{"compound": "AlLuS3", "space_group": "P-3m1", "method": "r2SCAN+rVV10", "energy of formation [eV/atom]": -1.7}
{"compound": "TaTl3S4", "space_group": "I-43m", "method": "DFT-r2SCAN", "energy of formation [eV/atom]": -0.8}
{"compound": "Mg3Al2P4", "space_group": "P-42m", "method": "DFT-r2SCAN", "energy of formation [eV/atom]": -0.6}
{"compound": "InIrRuHf", "space_group": "F-43m", "method": "DFT-PBEsol", "energy of formation [eV/atom]": -0.6}